Calculated properties

PBEsol run on AgRuSc2C in P4/mmm, Au at the Ru position (AuRu), substituted fraction x = 1/6 finished: DOS near EF (about ±0.4 eV) = 0.485 states/eV per atom
r2SCAN run on ZrTiAg in I4mm, (110) surface, 8.7 Å film finished: γ_surf = 1.89 J/m^2